First-principles data

trigonal lithium gallium disulfide in P3m1; DFT-LDA; average electron effective mass 0.18 m0
rhombohedral ScInO<sub>3</sub> in R3c, biaxially strained by +1.5% in the (10-10) plane, cell otherwise fixed; TPSS; average electron effective mass 0.38 m0
rhombohedral Mg<sub>2</sub>Zn<sub>3</sub>O<sub>5</sub> in R3m, external pressure of 4.5 GPa; DFT-LDA; average electron effective mass 0.24 m0
14H-carborundum, under biaxial strain of -0.8% in the (0001) plane; DFT (PBEsol); average electron effective mass 0.47 m0 [experiment: unstrained SiC (phase not stated): electron mass = 0.6 m_e (mean value)]
orthorhombic TaVO<sub>5</sub> in Pmc2<sub>1</sub>, keeping the TaNbO<sub>5</sub> lattice; r2SCAN meta-GGA; average electron effective mass 1.20 m0
Zn6SeTe5 in P3m1; DFT (PBEsol); average electron effective mass 0.10 m0
tetragonal Rb<sub>2</sub>LiBiCl<sub>6</sub> in P4/mmm, keeping the Cs<sub>2</sub>LiBiCl<sub>6</sub> lattice; PBEsol+D3(BJ); average electron effective mass 0.21 m0
LiYF2I2 in R3m; r2SCAN+rVV10+SOC; average electron effective mass 2.66 m0